| formula | symmetry | theory | CBM effective mass [m₀] |
|---|---|---|---|
| KTlBr4 | Pnna | r²SCAN+rVV10 | 0.47 |
| KP2TeO8 | P-3 | r2SCAN meta-GGA | 2.50 |
| MgAgYF6 | P42nm, tetragonal | r2SCAN meta-GGA | 0.62 |
| KSbBrF3 | P-1, triclinic | r2SCAN meta-GGA | 0.90 |
| C11H10Cu2I2N2S | P-1, triclinic | r²SCAN+rVV10 | 2.30 |
| ZrRbCsO3 | C2/c, monoclinic | r2SCAN meta-GGA | 0.47 |
| C15H12S4 | P21212, orthorhombic | r²SCAN+rVV10 | 5.40 |
| Al2K3H9 | P63/mmc, hexagonal | r2SCAN meta-GGA | 0.58 |